Calculations on a sheet of orthorhombic SiP2 (Pnma) (3 layers) with r2SCAN+D3(BJ) yield a mean nearest-neighbour distance of 2.244 Å, a thickness between the outermost atoms of 19.70 Å and an avg. interlayer spacing of 7.065 Å.